First-principles data

[rev-vdW-DF2] CH3CH2CH2CH* → CH3CH2CH2C* + H* on Si-terminated TiSi(210) (b < c < a) (remark: this method missed its lab check): activation barrier from the adsorbed reactant = 0.90 eV
[rev-vdW-DF2] elementary step CCHCHCC* → CHCHC* + C2* on Al3Sc(111) with mixed Al/Sc termination (remark: this method missed its lab check; the surface itself rearranges): activation barrier from the adsorbed reactant = 0.94 eV